DFT results

| Crystal | Case | Method | Remark | O 1s binding energy (referenced to the Fermi level, calibrated to one measured line) [eV] |
|---|---|---|---|---|
| TiN(100) (clean surface) | O atom (bonded to C and Si, and to Ti of the surface; O-C 1.41 Å, O-Si 1.83 Å, O-surface Ti 2.07 Å; one of 2 alike) of intact adsorbed Si(nPr)(OMe)3, θ = 0.56 nm⁻² | r2SCAN ΔSCF on r2SCAN+rVV10 geometries | its lab check passed, but had no case like this; the hole is probably overscreened in this small cell | 532.77 |